RhAlCu6 [P4/mmm]
functional: PET-OMat-S (machine-learned potential)
formation enthalpy: -0.09 eV atom⁻¹